Simulation summary

Within B3LYP-D4/C-PCM, the first transition state in the aqueous oxidation of the Ge-Ge bond of GeH2F-GeH3 (a cluster model of germanium) by H2O2 (3 further explicit waters, etchant at 1 mol/L, multistep oxidation; at this point: Ge-O forms and 2 H transfers) is found to have a Ge–Ge_LG distance (LG: leaving group) of 2.441 angstrom, an imaginary frequency (absolute value) of 458 cm-1, a length of the partially formed Ge-O bond of 2.048 angstrom and an angle between the incoming and leaving groups at the reaction center of 88 °.
an O vacancy in amorphous In-Ga oxide (In:Ga = 1:2) (180-atom sample no. 5) was studied in HISS (remark: a learned potential made the glass; not checked against measurements; the highest saddle's energy is only estimated), where its activation energy for long-range migration out of the deepest trap site, charge +2 equals 1.55 eV.
a free-standing (-111) film of 6 cation layers cut from monoclinic (P21/c) HfO2 (bare, doped with 1 Mg for Hf and 1 O vacancy per 44 Å² cell, dopants in the middle layers) was studied in r2SCAN on r2SCAN+rVV10 geometries (remark: not checked against measurements), where its solution energy (taking up rock-salt MgO and giving off monoclinic HfO2) equals 2.05 eV per Mg and its doping-induced change in vacuum-level offset (absolute value) equals 0.20 eV.
Within rev-vdW-DF2//r2SCAN+rVV10, the etch step F2(g) → F (on a further H) + F (on a further N), with the surface's N-H parted, which frees HF (the first reaction of F2 near the Si-N back bond of (*N)3SiF) on amorphous Si3N4 surface bearing 4.3 fluorine atoms and 4.3 NH groups per square nanometer (at a site with one N that starts bonded to Si at 1.74, Si at 1.77 and Si at 1.79 Å, 1.16 nm² cell) (remark: not checked against measurements; its edge-sharing tetrahedra may be unusually reactive; one patch of a glass that a learned potential made; one site of one small amorphous model; the surface is metastable, as it has a lower form) is found to have a relative energy of the product (separated reactants = 0) of -1.97 eV.
Within PBEsol on HSE06 geometries, the complex formed by Al at a substitutional site and an interstitial Cr atom in diamond cubic Si (Fd-3m) (charge 0, spin 5/2, about C3v symmetry, nucleus: Cr with 9 Si at 2.50 to 2.77 Å and 1 Al at 2.51 Å, part of the defect and with the most spin) (remark: not checked against measurements) is found to have a ⁵³Cr quadrupole coupling constant of 1.99 MHz.
the reaction IrCp(CO)2(g) + 1/2 H2(g) → Ir(s) + CpH(g) + 2 CO(g) was studied in optB88-vdW//rev-vdW-DF2 (remark: this method missed its lab check, putting depositions too far uphill), where its reaction energy (electronic) equals 1.11 eV, its Gibbs free energy change at 200 °C for gaseous reactants and products each at 1 bar equals -0.01 eV, its Gibbs free energy change at 300 °C for gaseous reactants and products each at 1 bar equals -0.24 eV and its Gibbs free energy change at 400 °C for gaseous reactants and products each at 1 bar equals -0.46 eV.
Intact adsorbed AlCl3 on clean Cu(111) (adsorbate coverage of 1.14 per nm²) was studied in r2SCAN on r2SCAN+rVV10 geometries, where its post-adsorption work function φ equals 5.44 eV.
Within DD-PBE0 on HSE06 geometries, an interstitial C atom in cubic GaAs (defect charge 0, total spin 1, approximate point group Cs) is found to have a N↑ − N↓ summed over all As atoms of 0.97 electrons, a N↑ − N↓ summed over all C atoms of 0.74 electrons and a N↑ − N↓ summed over all Ga atoms of 0.29 electrons.
The reaction GaCH3(g) → GaCH3* (adsorption of a growth species) on InN(0001)-2×2, N adatom structure, H-covered (1.30 nm² surface cell) was studied in RPBE//r2SCAN+rVV10 (remark: not checked against measurements; a bond of the slab itself opens), where its energy of adsorption (negative when energetically favourable) equals -1.75 eV.
Within LDA, Sr-doped wurtzite ZnO with Sr on 33.3% of cation sites (cell relaxed to zero stress, single Zn32Sr16O48 SQS, all units switched together via the layered hexagonal phase) (remark: not checked against measurements) is found to have a barrier height for polarization switching of 124.8 meV per formula unit, an end-point energy difference of the switching path (final minus initial) at fixed dopant arrangement of -6.0 meV per formula unit and a half of the polarisation reversal 2P_s along the c-axis of 70.2 μC/cm2.
Ta-site Pt in amorphous Ta2N (site-averaged) was studied in PBEsol on r2SCAN geometries (remark: not checked against measurements; a learned potential made the glass; some hops differ from the host atom's; only 1 site gave a value; sites were chosen for an easy hop of the host's atom), where its impurity–vacancy binding energy with a neighboring V_Ta (positive values mean attraction) equals 0.10 eV and its excess activation energy of vacancy-mediated hopping over Ta's own (hop barrier difference less vacancy binding) equals -0.24 eV.
Within r2SCAN on r2SCAN+rVV10 geometries, an I atom (bonded to Si, and to Ni of the surface) of intact adsorbed SiI4 on clean NiAl(110) (adsorbate coverage of 1.08 per nm²) (remark: at best metastable, as a reacted form is lower) is found to have a net Bader charge of the iodine atom in the ground state of -0.30 e, a Q_Bader of I (final state, incl. core-hole charge) of 0.01 e and a change in adsorbate Bader electron population from the ground state to the core-hole state (overestimates electron transfer) of 0.82.
The etch step *GaF2 + *N + HF(g) + H2O(g) → *GaF2-F + *N-H + H2O(g) (HF splitting its H-F bond over GaF2 and N, with H2O as the proton's relay) on GaN(0001), with three F for every four top Ga atoms (1.05 nm² surface cell) was studied in HSE06-D3(BJ)//r2SCAN+rVV10 (remark: not checked against measurements; other bonds change too; the polar slab has an unscreened field), where its reaction energy ΔE = E(separated products) − E(separated reactants) equals -0.64 eV.
The initial uptake of HfI4 with no inhibitor on bare W(110) surface versus an amorphous Si3N4 surface with 4.3 NH2 per nm² and 4.3 NH per nm² (precursor partial pressure 10 Pa) was studied in transition-state theory on r2SCAN+rVV10 (no better than guessing on published processes) (remark: this method missed its lab check on sticking probabilities; first steps on ideal surfaces, not a film's selectivity; one patch of a glass that a learned potential made; the slab has a lower form; this approach missed its lab check on selectivity; uptake on Si3N4 may be too high; uptake on W(110) may be too high), where its orders of magnitude by which uptake on W(110) is faster than on Si3N4 at 150 °C equals 0.0, its orders of magnitude by which uptake on W(110) is faster than on Si3N4 at 250 °C equals 0.0 and its orders of magnitude by which uptake on W(110) is faster than on Si3N4 at 350 °C equals 0.0.
HfO2 (Pca2₁) doped with Ce at 6.25% of the cation sublattice (coherent with the (111) plane of the polar phase at 0% biaxial strain, in its own most stable orientation, one SQS supercell (Hf30Ce2O64)) was studied in r2SCAN+rVV10, where its mean Ce charge state from Bader partitioning, positive for electron loss equals 2.41 e, its mean Hf charge state from Bader partitioning, positive for electron loss equals 2.73 e and its mean O charge state from Bader partitioning, positive for electron loss equals -1.36 e.
Within r2SCAN on HSE06 geometries, Al-site Zn in α-Al2O3 (charge +1, spin 1, about C3 symmetry, nucleus: O with 3 Al at 1.85 to 1.96 Å and 1 Zn at 1.93 Å, 2.71 Å from the atom with the most spin, mean of 3 alike) is found to have a quadrupolar coupling constant χ of oxygen-17 of -4.21 MHz and a Voronoi atomic spin population ρ of 0.159 electrons.